Simulation summary

We ran r2SCAN on monoclinic Sr3YAlNb4SiO14 in P21 and found that its electronic permittivity by r2SCAN is 5.77.

When Tm2YSiO5N in Cmc21 is calculated with r2SCAN, the electronic permittivity by r2SCAN is 3.94.

When Ir4Si3As2Te3 in P-1 is calculated with r2SCAN, the electronic permittivity by r2SCAN is 17.28.

We ran r2SCAN on Li2Si2O5 in Pbcn and found that its electronic permittivity by r2SCAN is 2.45.

When rhombohedral KSiB3 in R-3m is calculated with r2SCAN, the electronic permittivity by r2SCAN is 7.41.

We ran r2SCAN on rhombohedral MgTiGe3O9 in R-3 and found that its electronic permittivity by r2SCAN is 4.53.

We ran r2SCAN on tetragonal magnesium orthostannate (Mg2SnO4) in P4122 and found that its electronic permittivity by r2SCAN is 3.25.

When AgCu2TaSe4 in Pma2 is calculated with r2SCAN, the electronic permittivity by r2SCAN is 6.03.

We ran r2SCAN on monoclinic Hg4GeS6 in Cc and found that its electronic permittivity by r2SCAN is 8.23.

When rhombohedral ordered Ga0.5Al0.5F3 in R-3 is calculated with r2SCAN, the electronic permittivity by r2SCAN is 2.07.

When orthorhombic Zn2Al3Sb3Te2 in Imm2 is calculated with r2SCAN, the electronic permittivity by r2SCAN is 9.25.

We ran r2SCAN on Tl3PbAl7S13 in R3c and found that its electronic permittivity by r2SCAN is 4.38.